Computed values

According to r2SCAN molecular dynamics, the recoil ejection of TiF from the surface of initially bare TiN(100), then modified (added F: 2.8 per nm²) (kick along the outward normal to the group TiF as a whole, which has 5 Ti-N bonds to the surface and whose Ti lies 1.82 Å below the highest atom, 0.71 nm² cell at 0 K, one trajectory after a recoil of 8.526 eV) has a magnetic moment enclosed by the atom-centred spheres of the TiF at a simulation time of 153.4 fs of 1.97 μB.